Computed values

AgHg₃Nb₆ in Amm2
functional: optB88-vdW
DOS within ~0.4 eV of EF: 0.647 states/eV per atom

(101) In₂LaPd₄ surface in I4/mmm, 13.1 Å thin film
functional: DFT-r2SCAN
mean NN distance: 2.765 Å
film thickness measured between the outermost atomic centers: 11.25 Å
shortest nearest-neighbor distance: 2.697 Å